Simulation summary

We ran r2SCAN on stillwellite-type barium borophosphate and found that its mean Bader charge (Ba) is 1.71 e, its mean Bader charge (B) is 2.45 e, its mean Bader charge (P) is 3.87 e and its mean Bader charge (O) is -1.60 e.